Task: estimate the rev-vdW-DF2 result for the reaction Ru(CH2CHCHCH2)(CO)3* → Ru(CH2CHCHCH2)(CO)2* + CO* on Ru(0001).
Answer: Ru-C bond length in the transition state (breaking bond) 2.83 Å, absolute value of the transition-state imaginary frequency, frozen slab 159 cm⁻¹, net Bader charge of the adsorbate at the transition state -1.19 e and E_ZPE(TS) − E_ZPE(IS) -0.06 eV